DFT results

crystal; space group; case; functional; remark; net spin moment [μB per atom]; lab value
YMoSe3; P3m1; uniaxial strain ε = -1.5% along [11-20]; PBE+D3(BJ); -; 0.24; -
Cr3Fe2B; P4132; -; GGA-PBE; -; 0.54; -
VCl2; C2/m; (001) plane strained biaxially by +2.25%; PBE+rVV10L; -; 0.00; -
NiCl2; C2/m; -; LDA; not the ground state; 0.00; -
CrO2; Pnma; moments aligned ferromagnetically; r²SCAN; -; 0.67; CrO2 (P42/mnm): saturation moment per atom 0.67 μB (approximate)
FeGa2S4; -; two-dimensional (2D) nanosheet, both in-plane lattice constants changed by +2.25%; PBE+rVV10L; -; 0.57; -
CoCu; P3m1; (0001) plane strained biaxially by -1.5%; r²SCAN; -; 0.87; -
Li2OsFeN6; R-3; at 8 GPa; LDA; -; 0.00; -
MnFeNi6; Fm-3m; -; GGA-PBE; -; 1.22; -
ZrCrN2; P4/mmm; -; HSE; -; 0.75; -
Ni; I4/mmm; -; GGA-PBE; -; 0.00; Ni (phase not stated): saturation moment per atom 0.62 μB (total moment, spin plus orbital)
VAl3N; Pm-3m; on the lattice of VFe3N; LAK; -; 0.20; -
MnFePtNi9; Amm2; +4.5% uniaxial strain along [100]; GGA-PBEsol; -; 1.00; -
NaLiV4O8; P-1; -; PBE+U; -; 0.43; -
Pb2FeTaO6; P4/mmm; -; LAK; not the ground state; 0.50; -
PbBiFeTiO6; Imm2; (100) plane strained biaxially by -1.5%; r²SCAN; -; 0.50; -
M'-DyTaO4; -; uniaxial strain ε = -2% along [010]; GGA-PBEsol; not the ground state; 0.83; -
NaNiVO4; Cmcm; -; rev-vdW-DF2; -; 0.28; -
CePd2Si2; I4/mmm; -; LDA (VWN); -; 0.01; -
LuFeO3; Cc; -; r²SCAN; -; 0.00; LuFeO3 (orthoferrite, Pnma): saturation moment per atom 0.0108 μB (in a saturating field, weak ferromagnetic moment of canted antiferromagnet)
WCrO6; P4/mmm; -; GGA-PBE; -; 0.03; -
TiVO4; I-4m2; -; LDA; -; 0.16; -
Fe2Ga; Cmmm; at 12 GPa; GGA-PBEsol; -; 0.00; -
RbMn2VO7; P2/c; -; PBE+U; -; 0.55; -
Mg4MnO5; I4/mmm; +1% biaxial strain in the (001) plane; GGA-PBEsol; -; 0.48; -
TiVMnCo; P4mm; -; GGA-PBE; -; 0.21; -
AgCrTe2; R3m; (0001)-plane biaxial strain: +3%, cell clamped out of plane; r²SCAN+rVV10; -; 0.75; -
Mg7MnAs4; P-42m; -; GGA-PBE; -; 0.26; -
GdN; Fm-3m; -; r²SCAN; -; 3.50; saturation moment per atom 3.5 μB
FeCoAl2As2; R-3m; (11-20) plane strained biaxially by -1%; GGA-PBE; -; 0.05; -
CsYCrO4; Pbcm; -; PBE+U; -; 0.00; -
IrRhCo2; R-3m; -; revTPSS; -; 1.00; -